{"compound": "trigonal Tl3CdNp2O9", "space_group": "P-3m1, No. 164", "method": "HSE06", "calculated band gap Eg [eV]": 1.72}
{"compound": "monoclinic Sr2Cu2In", "space_group": "C2/c, No. 15", "method": "r2SCAN", "free-carrier plasma energy without interband screening [eV]": 3.03, "lowest bare plasma energy over all polarisations [eV]": 2.79, "ħω of the lowest plasmon [eV]": 10.45, "−Re(ε)/Im(ε) at a wavelength of 633 nm": 0.75, "solar absorptance at zero transmittance [%]": 35, "visible light transmittance of a 10 nm film [%]": 38}
{"compound": "tetragonal K3Mn2Br5Cl2", "space_group": "I4/mmm, No. 139", "method": "r2SCAN+U+rVV10", "spacing between the uppermost valence band and the next one of like spin [eV]": 0.00}
{"compound": "ZrTi2Zn", "space_group": "P4/mmm", "method": "r2SCAN", "Im ε_inter at ħω = 3 eV": 17, "Im ε_inter at ħω = 5 eV": 6.8}
{"compound": "Sr2H3B5O11", "space_group": "C2", "method": "r2SCAN", "average QTAIM atomic volume of Sr [Å³]": 16.7, "average QTAIM atomic volume of H [Å³]": 2.1, "average QTAIM atomic volume of B [Å³]": 1.3, "average QTAIM atomic volume of O [Å³]": 14.6}
{"compound": "orthorhombic SrAgZnAl2", "space_group": "Imm2, No. 44", "method": "r2SCAN", "optical absorption per unit volume of a small spherical particle in water between 400 and 700 nm [μm²/μm³]": 21, "optical absorption per unit volume of a small spherical particle in water between 700 and 1350 nm [μm²/μm³]": 5.6}
{"compound": "Sr2LaAgSe4", "space_group": "P2/m", "method": "r2SCAN+rVV10", "band center ε_4p − E_VBM of occupied Se states [eV]": -2.06}
{"compound": "tetragonal Pt2RhGe", "space_group": "P4/mmm, No. 123", "method": "r2SCAN", "resistivity × MFP, worst axis [×10⁻¹⁶ Ω m²]": 14.9}
{"compound": "tetragonal MgRh4", "space_group": "I4/m, No. 87", "method": "r2SCAN", "Im ε_inter at ħω = 3 eV": 16, "Im ε_inter at ħω = 5 eV": 5.3}
{"compound": "rhombohedral Hf2VMn3", "space_group": "R-3m, No. 166", "method": "r2SCAN", "g(EF) [per eV per atom]": 0.62}
{"compound": "monoclinic Ti4TaMo", "space_group": "C2/m, No. 12", "method": "r2SCAN", "EFG tensor eigenvalue Vzz for Ta [×10²¹ V/m²]": 11.8, "(Vxx − Vyy)/Vzz at the Ta site": 0.33, "magnitude of the Ta quadrupole coupling constant [MHz]": 906, "highest Ta NQR frequency [MHz]": 192, "EFG tensor eigenvalue Vzz for Mo [×10²¹ V/m²]": 6.15, "(Vxx − Vyy)/Vzz at the Mo site": 0.65}
{"compound": "cubic MgIrAgZn", "space_group": "F-43m, No. 216", "method": "r2SCAN", "Im ε_inter at ħω = 0.5 eV": 82, "Im ε_inter at ħω = 0.75 eV": 28, "Im ε_inter at ħω = 1 eV": 23, "Im ε_inter at ħω = 1.25 eV": 23, "Im ε_inter at ħω = 1.5 eV": 15, "Im ε_inter at ħω = 2 eV": 14}
{"compound": "Y2PtIn8", "space_group": "P4/mmm", "method": "r2SCAN", "Drude plasma frequency [eV]": 4.80, "square root of the mean-square Fermi velocity [×10⁵ m/s]": 7.61, "λ × ρ0 [×10⁻¹⁶ Ω m²]": 17.3, "minimum plasma frequency [eV]": 3.48, "largest principal plasma frequency [eV]": 5.34, "resistivity–mean free path product along the best axis [×10⁻¹⁶ Ω m²]": 14.3}
{"compound": "tetragonal Pb4SnS5", "space_group": "I4/mmm, No. 139", "method": "r2SCAN+rVV10 shifted to the HSE06 gap", "refractive index perpendicular to the c axis at 589 nm": 4.59, "index of refraction for c-polarized light (589 nm)": 4.60}
{"compound": "triclinic AcCuIrO5", "space_group": "P-1, No. 2", "method": "r2SCAN", "spacing between the uppermost valence band and the next one of like spin [eV]": 0.18}
{"compound": "tetragonal Sr2Rh4SbAs3", "space_group": "P-4m2, No. 115", "method": "r2SCAN", "arsenic 4s occupation number per atom": 1.7, "arsenic 4s band centre (filled states only, Fermi level at zero) [eV]": -11.84, "arsenic 4p occupation number per atom": 3.7, "arsenic 4p band centre (filled states only, Fermi level at zero) [eV]": -4.13}